First-principles data

Crystal & Symmetry & System & Theory & Remark & Net spin moment of the cell [μB] & Largest spin moment on one atom [μB] \\
\hline
corundum-type In$_{2}$O$_{3}$ & R-3c, rhombohedral & Re on the In site (ReIn), 1 in 16 & r2SCAN+D3(BJ)-ATM & doubtful: the moment doesn't fit the electron count, so bands are partly filled on this k-mesh & 2.963 & 1.744 \\
β-InSe & P6$_{3}$/mmc, hexagonal & Ir on the Se site (IrSe), 1 in 16 & r2SCAN+D3(BJ)-ATM & doubtful: the moment doesn't fit the electron count, so bands are partly filled on this k-mesh & 0.857 & 0.284 \\